DFT-r2SCAN run on VMg₂I₆ in P-31m, isolated sheet, layer count 2 finished: maximum atom-resolved spin moment = 2.654 μB
DFT-r2SCAN run on NaCl-type BaO, substitutional arsenic impurity at the oxygen site (As_O), site fraction 1/16 (remark: doubtful) finished: maximum atom-resolved spin moment = 0.541 μB
DFT-HSE06 run on AlMo₄S₈ in I-4m2 finished: maximum atom-resolved spin moment = 0.202 μB
DFT-HSE06 run on CrAgTe₂ in R-3m, (11-20) surface, slab thickness = 7.9 Å finished: maximum atom-resolved spin moment = 3.627 μB
r2SCAN+rVV10 run on Mn2SnS6 in C2/m, sheet, 2 layers finished: maximum atom-resolved spin moment = 3.157 μB
DFT-HSE06 run on CoFCl in P2₁/m, isolated sheet, 1L finished: maximum atom-resolved spin moment = 2.688 μB
DFT-r2SCAN run on Ni₃Se₄O₁₀Cl₂ in C2/m (remark: not the ground state) finished: maximum atom-resolved spin moment = 1.678 μB
DFT-HSE06 run on wurtzite MnSe (remark: not the ground state) finished: maximum atom-resolved spin moment = 4.556 μB
DFT (LDA) run on CrCaP₂O₇ in P-1 (remark: not the ground state) finished: maximum atom-resolved spin moment = 3.978 μB
DFT-HSE06 run on SnCr₂Ag₂S₆ in C2/m, (010) surface, slab thickness = 10.7 Å finished: maximum atom-resolved spin moment = 3.091 μB
HSEsol run on VTeSe₄ in C2/m, isolated sheet, layer count 3 finished: maximum atom-resolved spin moment = 1.745 μB
SOGGA run on CrZnScO₄ in Imma finished: maximum atom-resolved spin moment = 2.666 μB
DFT-r2SCAN run on perovskite CrGdO₃, (001) surface, slab thickness = 10.5 Å (remark: not the ground state) finished: maximum atom-resolved spin moment = 6.936 μB
DFT-PBEsol run on TiRbSe₂, (001) surface slab, thickness ≈ 8 Å, indices referred to the ordered cell finished: maximum atom-resolved spin moment = 0.749 μB
HSE03 run on FeCaO₂Cl in C2/m, (100) surface, slab thickness = 4.7 Å (remark: not the ground state; doubtful: the run may have ended in a false, metastable or unconverged electronic or spin state) finished: maximum atom-resolved spin moment = 3.179 μB
DFT (LDA) run on Cd₂OS in P3m1, neutral vacant cadmium site (Va_Cd) (next to 1 O), 36-site supercell finished: maximum atom-resolved spin moment = 0.000 μB